First-principles data

Task: estimate the r2SCAN result for WFe2Ni (P4/mmm).
Answer: a-axis length 3.600 Å, c 3.660 Å, density 12.40 g/cm3, mean distance to the closest neighbouring atom 2.546 Å, shortest W–neighbor distance in the first coordination shell 2.546 Å and longest W–X distance (X = first-shell neighbor) 2.567 Å